DFT results

Within LDA, lead on the gallium site (Pb_{Ga}) (site 2 of 4) in trigonal Ga4TeSe2S (No. 156) (substituted fraction x = 1/16) (remark: doubtful: the moment doesn't fit the electron count, so bands are partly filled on this k-mesh) is found to have a total spin moment ms of the cell of 0.724 μ_B and a largest single-site spin moment (m_max) of 0.169 μ_B. A neutral sulfur vacancy defect (v_{S}) (site 5 of 5) in trigonal W2Nb2S5Se3 (No. 156) (36-atom supercell, referenced to the pure elements) was studied in PBE+D3(BJ), where its defect formation energy equals 3.84 eV. the (100) orthorhombic NiIrGe2 surface (No. 31) (d_slab = 3.6 Å) was studied in PBEsol, where its mean NN distance equals 2.387 Å, its distance between the top and bottom atomic planes of the slab equals 2.562 Å and its smallest interatomic separation equals 2.387 Å. Within LDA, the (100) orthorhombic NbVSe4 surface (No. 65) (d_slab = 13.0 Å) is found to have an average DOS within approximately ±0.2 eV of the Fermi level of 0.792 states/eV per atom, a degree of spin polarisation around EF of 2.85 % and a largest single-site spin moment (m_max) of 0.462 μ_B. The (010) surface of Ge2STe (Cm) (6.0 Å film) was studied in HSE03, where its theoretical electronic band gap equals 1.10 eV. orthorhombic PtCs2IBr3 (No. 38) was studied in r2SCAN+D3(BJ)-ATM, where its theoretical widest gap in the density of states around EF equals 1.869 eV and its theoretical energy of the lowest unoccupied state relative to the highest occupied state equals 1.869 eV. Bromine on the tellurium site (Br_{Te}) in rhombohedral PtTe (No. 166) (+1% (0001) epitaxial strain, dopant fraction 1/14) was studied in PBEsol, where its cell length a equals 4.002 Å, its lattice parameter c equals 19.58 Å, its mean dopant-site bond length (CN = 3) equals 2.621 Å and its relative change in volume per atom equals -0.207 %. In the lab, Ag (Fm-3m) shows a mean surface energy of 1.14 J/m² (crystal-vapor). Within MEAM (force field), the (0001) surface of 4H-Ag (P63/mmc) (4.7 Å film) is found to have a surface formation energy of 0.82 J/m^2. Cadmium on the aluminum site (Cd_{Al}) (site 5 of 5) in rhombohedral Al10Cu4Ru (No. 166) (10% Cd doping) was studied in RPBE, where its average DOS within approximately ±0.4 eV of the Fermi level equals 0.344 states/eV per atom. A neutral copper vacancy defect (v_{Cu}) in orthorhombic copper diselenide (CuSe2) (No. 58) (Se-rich limit, 24-atom supercell) was studied in PBEsol, where its defect formation energy equals 0.39 eV. Within LDA, a sheet of W2S3Se (Pm) (2 layers) is found to have a hole effective mass (harmonic mean over directions) of 0.920 m0. A neutral As vacancy (site 2 of 2) in Al4PAs3 (Amm2) (32-atom cell) was studied in LDA (remark: doubtful: the moment doesn't fit the electron count, so bands are partly filled on this k-mesh), where its theoretical widest gap in the density of states around EF equals 0.687 eV and its theoretical energy of the lowest unoccupied state relative to the highest occupied state equals 0.000 eV.